Formula & Space group & System & Theory & Result \\
\hline
tantalum niobium carbide TaNbC$_2$ & Imm2, no. 44 & - & DFT (PBEsol) & electronic density of states near the Fermi level (within about 0.2 eV) 0.839 states/eV per atom; Fermi-surface average of v$_F$ 3.140 10⁵ m/s \\
In3AlO6 & R3 & -1% biaxial strain in the (10-10) plane & DFT (LDA) & average volume per atom 11.1 Å³ per atom \\